Task: estimate the transition-state theory on RPBE with PBEsol's prefactor result for a single P adatom on the W(211) surface (remark: the same calculation in r2SCAN+rVV10 missed its lab check on barriers).
Answer: rate per path of hopping in the second easiest direction (25 °C) 0.00023 s⁻¹, rate per path of hopping in the second easiest direction (100 °C) 0.43 s⁻¹, rate per path of hopping in the second easiest direction (250 °C) 2300 s⁻¹ and rate per path of hopping in the second easiest direction (400 °C) 270000 s⁻¹